Calculations on an oxygen vacancy defect adjacent to a hydrogen interstitial defect in InGaZnO4 [No. 10] (ordered rows of Ga and Zn, defect charge +1, Cs point symmetry) with RPBE at r2SCAN's lattice yield a H-Ga bond distance at the defect in the 84-site cell with one k-point of 1.804 angstrom.

With DFT-r2SCAN, we obtain for a hydrogen interstitial defect in GaP (defect charge -1, point group C3v) a H-Ga bond distance at the defect in the 64-site cell with one k-point of 1.705 angstrom and a net spin magnetic moment of 0 Bohr magnetons.

Calculations on substitutional sulfur on the nitrogen site adjacent to a hydrogen interstitial defect in GaN (defect charge 0, Cs point symmetry) with HSE06 at r2SCAN's lattice yield a shortest H–Ga bond length at the defect of 1.621 angstrom.

Calculations on an arsenic vacancy defect adjacent to a hydrogen interstitial defect in CuAu-type In0.5Ga0.5As (ordered model with (001) planes alternately In and Ga (mostly random in practice), defect charge 0, symmetry Cs) with PBEsol at r2SCAN's lattice (remark: the structure may be metastable in r2SCAN) yield a H-Ga bond distance at the defect in the 64-site cell with one k-point of 1.591 angstrom.

Calculations on substitutional fluorine on the oxygen site adjacent to a hydrogen interstitial defect in beta-Ga2O3 [No. 12] (defect charge 0, O site with CN = 3, C1 point symmetry) with PBEsol at r2SCAN's lattice yield a shortest H–Ga bond length at the defect of 1.623 angstrom and a shortest F–Ga bond length at the defect of 1.950 angstrom.